Calculated properties

[HSE] lithium thallium selenide LiTlSe2 (I-42d, tetragonal): theoretical energy band gap = 1.69 eV
[SevenNet-0 (machine-learned potential)] NaZnSb (P4/nmm): ΔH_f = -0.32 eV/atom